DFT results

C8H8OS (P21/c) by r2SCAN+rVV10 shifted to the HSE06 gap → refractive index at 589 nm nearly parallel to a* 1.81, refractive index at 589 nm at 7° to the c axis 2.29, refractive index n along [010] at λ = 589 nm 2.52
ScVO4 (#63) by r2SCAN shifted to the HSE06 gap → refractive index at 589 nm for light polarized along a 2.06, refractive index n along [010] at λ = 589 nm 2.12, refractive index n_c at 589 nm 2.14
Na4NiTeO6 (#2) by r2SCAN+U shifted to the HSE06 gap → refractive index at 589 nm nearly normal to the ac plane 1.75, refractive index at 589 nm at 7° to the c axis 1.80, index of refraction at 8° to the a-axis for a wavelength of 589 nm 1.81
BaAgAsTe3 (P21/m) by r2SCAN+rVV10 shifted to the HSE06 gap → refractive index at 589 nm at 11° to the c axis 4.63, index of refraction at 28° to the a-axis for a wavelength of 589 nm 5.11, refractive index n along [010] at λ = 589 nm 5.65
C13H19NO (#9) by r2SCAN+rVV10 shifted to the HSE06 gap → index of refraction at 29° to the a-axis for a wavelength of 589 nm 1.63, refractive index n along [010] at λ = 589 nm 1.66, refractive index at 589 nm at 25° to the c axis 1.69
Fe3Cr2Ti(PO4)6 (#1) by r2SCAN+U shifted to the HSE06 gap → index of refraction at 52° to the a-axis for a wavelength of 589 nm 1.75, principal refractive index at 589 nm (49° from b) 1.86, refractive index at 589 nm at 24° to the c axis 1.96
K2MnCl4·2H2O (#121) by r2SCAN+U shifted to the HSE06 gap → n_o(589 nm) 1.68, refractive index n_c at 589 nm 1.63
Ba4BiPBr2 (#10) by r2SCAN+rVV10 shifted to the HSE06 gap → refractive index n along [010] at λ = 589 nm 2.61, index of refraction at 5° to the a-axis for a wavelength of 589 nm 2.81, n(589 nm) nearly ⊥ ab 2.92
Mn2Nb3VO12 (#7) by r2SCAN+U shifted to the HSE06 gap → refractive index at 589 nm at 12° to the c axis 2.46, index of refraction at 12° to the a-axis for a wavelength of 589 nm 2.57, refractive index n along [010] at λ = 589 nm 2.65
Li5GaGe2O8 (P21) by r2SCAN shifted to the HSE06 gap → refractive index at 589 nm at 23° to the c axis 1.68, refractive index n along [010] at λ = 589 nm 1.69, index of refraction at 23° to the a-axis for a wavelength of 589 nm 1.70
Ba(OCN)I (#62) by r2SCAN shifted to the HSE06 gap + SOC → refractive index at 589 nm for light polarized along a 1.84, refractive index n along [010] at λ = 589 nm 1.84, refractive index n_c at 589 nm 2.01
RbC2N2I3 (#59) by r2SCAN+rVV10 shifted to the HSE06 gap → refractive index at 589 nm for light polarized along a 1.70, refractive index n along [010] at λ = 589 nm 2.44, refractive index n_c at 589 nm 1.85